- interstitially incorporated Mn in amorphous HfO2, q = +3, midgap Fermi level, mean over the most stable site in each supercell: HSE06 on r²SCAN geometries (remark: not checked against measurements; a learned potential made the glass; the glass settled further in some cells) solution energy relative to a free Mn atom -3.09 eV
- gaseous TeMe(OSiMe3), name: methyl(trimethylsiloxo)tellurium: G0W0@ωB97X-D3(BJ)//ωB97X-D3(BJ) (remark: not checked against measurements) ionisation energy of occupied level 2, counted from the highest, degenerate levels grouped 10.1 eV, ionisation energy of occupied level 3, counted from the highest, degenerate levels grouped 10.6 eV, ionisation energy of occupied level 4, counted from the highest, degenerate levels grouped 11.0 eV, ionisation energy of occupied level 5, counted from the highest, degenerate levels grouped 12.5 eV, ionisation energy of occupied level 6, counted from the highest, degenerate levels grouped 13.0 eV, ionisation energy of occupied level 7, counted from the highest, degenerate levels grouped 13.5 eV
- alpha-Al2O3 (#167), Ge substitutional on Al paired with a Zr substitutional on Al, charge +1, spin 1/2, about C3 symmetry, nucleus: Ge with 3 O at 1.82 Å, part of the defect and with the most spin: HSE06 (remark: this charge is never the stable one) ⁷³Ge quadrupolar coupling constant 18.7 MHz, EFG asymmetry parameter η 0.00, Voronoi spin population of the atom 0.378 electrons, net s-electron spin within the atom's projector augmented-wave sphere 0.259 electrons, p-projected spin magnetization within the atom's PAW sphere 0.110 electrons, Nd↑ − Nd↓ in the atom's PAW sphere 0.005 electrons
- freestanding monolayer h-BN, one impact of a neutral 35 eV Ar atom, incident along the normal, aimed at a point 0.1 Å from the middle of the widest gap between the top atoms, on a line that passes 1.35 Å from N at the top and 1.38 Å from B at the top, slab at 0 K: r²SCAN molecular dynamics (remark: not checked against measurements; one trajectory, not a mean) reflected Ar kinetic energy 1.92 eV, final-to-initial energy ratio of scattered Ar 5.5 %, polar emission angle of reflected argon, measured from the target normal 4 °, deflection angle of the reflected Ar from its incoming direction 176 °
- Ge(001) 2×1 surface without co-adsorbates, reaction SiH2* → SiH* + H* (decomposition of an adsorbed fragment; the group's H moves to a surface Ge atom that is two bonds from its site) bridging the two atoms of one dimer (Ge and Sn), A = 2.56 nm² per surface cell: HSE06-D3(BJ)//r²SCAN+rVV10 (remark: r2SCAN+rVV10 missed its lab check on barriers; the surface rearranged as it relaxed) forward barrier, highest climb from a minimum to a saddle point 1.30 eV
- reaction Si2Cl6* → 2 SiCl3* on Si-terminated IrSi(011) (axes b < a < c) precovered with 7.6 Cl per nm², in-plane cell area 1.57 nm²: r²SCAN+rVV10//rev-vdW-DF2 (remark: the same calculation in rev-vdW-DF2 missed its lab check on clean surfaces' barriers; the layer rearranges into a higher form than its reference, and a lower one may exist; only an estimate, as no saddle converged; the clean surface's value is doubtful; it binds differently on the clean surface) change in transition-state energy from the clean surface, with both energies relative to the gas 3.24 eV
- amorphous In-Zn oxide (In:Zn = 1:3), H on metal at interstitial H (charge -1): LAK on r²SCAN geometries (remark: such values missed their lab check, which had only other elements; a learned potential made the glass; some sites may ionize in a larger cell; some sites aren't minima in HSE06; some sites include a lasting rearrangement of the glass; most sites probably have a lower form) magnitude of the ²H quadrupole coupling constant C_Q (e²qQ/h), mean of 15 sites bonded to 2 Zn 0.056 MHz, magnitude of the ²H quadrupole coupling constant C_Q (e²qQ/h), mean of 3 sites bonded to 3 Zn 0.061 MHz
- gaseous Cr(C9H12O3)(CO)3 (C9H12O3 has SMILES COc1cc(OC)cc(OC)c1), from the crystal with space group R3c, 2 formula units per primitive cell: rev-vdW-DF2 total dipole moment 6.13 D, lowest harmonic frequency 34 cm^-1, ⟨Cr–C⟩ 2.102 angstrom
- hydroxylated α-cristobalite SiO2(101) (single silanols, 4.9 OH/nm²), band of the torsion of OH bonded to Si (one mode per cell) at the reacting site before the step O-HfI3* + H → O-HfI2* + HI (earlier: HfI4 binds at O-H and loses I as HI), in-plane cell area of 1.6 nm²: PBEsol (remark: not checked against measurements) IR intensity per cell with the field normal to the surface 0.2 km/mol
- monoclinic HfO2, N substitutional on O paired with a Sc substitutional on Hf, charge -1, spin 1/2, on the O site with 4 Hf at a mean 2.20 Å, about C1 symmetry, nucleus: N with 3 Hf at 2.13 to 2.19 Å and 1 Sc at 2.53 Å, part of the defect and with the most spin: HSE06 (remark: this charge is never the stable one) ¹⁴N Fermi contact hyperfine constant 16.1 MHz, dipolar hyperfine coupling T of ¹⁴N (A∥ = A_iso + 2T) 35.7 MHz, ¹⁴N NQCC 6.24 MHz, EFG asymmetry parameter η 0.04, Voronoi spin population of the atom 0.803 electrons, net s-electron spin within the atom's projector augmented-wave sphere 0.016 electrons
- hafnon (HfSiO4), Ni substitutional on Hf, charge -1, spin 3/2, about Cs symmetry, nucleus: O with 1 Si at 1.62 Å, 1 Ni at 1.99 Å and 1 Hf at 2.20 Å, 1.99 Å from the atom with the most spin: HSE06 isotropic hyperfine interaction with the oxygen-17 nucleus -26.1 MHz, ¹⁷O anisotropic hfi parameter (A∥ − a)/2 -5.11 MHz, e²qQ/h for ¹⁷O 3.91 MHz, EFG asymmetry parameter η 0.83, Voronoi spin population of the atom 0.077 electrons, net s-electron spin within the atom's projector augmented-wave sphere 0.009 electrons
- ordered Hf0.5Zr0.5O2 (#7), N substitutional on O paired with a Sc substitutional on Hf, polar orthorhombic phase, Hf and Zr in alternate (001) planes, charge +1, spin 1/2, on the O site with 2 Hf and 1 Zr at a mean 2.11 Å, about C1 symmetry, nucleus: Zr with 6 O at 2.04 to 2.24 Å and 1 N at 2.21 Å, 2.21 Å from the atom with the most spin: DD-PBE0 on HSE06 geometries (remark: the isotropic part is numerically unsure by about 3 MHz; the isotropic part lacks core polarization) isotropic component of the ⁹¹Zr hyperfine tensor 7.58 MHz
- wurtzite GaN, Ca substitutional on Ga paired with a F substitutional on N, spin-1/2 center with charge 0 and roughly C1 symmetry: PBEsol on HSE06 geometries (remark: this charge is never the stable one) spin population summed over all Ca atoms 0.07 electrons, spin population summed over all F atoms 0.10 electrons, spin population summed over all Ga atoms 0.46 electrons, spin population summed over all N atoms 0.37 electrons
- bare Pt(111), ordered monolayer of the phosphonic acid C8H19O3P (R-PO(OH)2 → RPO3H* + ½ H2, R = octyl), 5 molecules per nm², 1 per cell: rev-vdW-DF2 (remark: this kind of calculation missed its lab check; includes a rearrangement of the surface) ML thickness (top atom of uncoated substrate to top atom of film, leaving out H) 11.9 angstrom
- InP (#216), V_In defect at the 30° Shockley partial with P core, Burgers vector 1/6⟨112⟩, line along ⟨110⟩, glide plane (111), core structure: glide set, with its core atoms paired along the line, one defect per 16.7 Å of line: HSE06 on r²SCAN geometries (remark: not checked against measurements; includes the potential of a charged line, which depends on the cell; a neighbour fills the vacancy at the core or in the bulk) (+1/-1) transition level above the bulk valence band maximum for the defect at the dislocation core 0.78 eV
- bare SnO2(110) in the rutile structure, ordered monolayer of the carboxylic acid C13H10O2 (R-COOH → RCOO* + H*, R = biphenyl-4-yl, H* on a surface anion), grafting density 3.11 molecules/nm², 2 per simulation cell: rev-vdW-DF2 (remark: this kind of calculation missed its lab check; sensitive to the slab's thickness; such changes were mostly too negative) work function shift relative to the uncoated surface, from the vacuum potential step in the absence of band bending -2.11 eV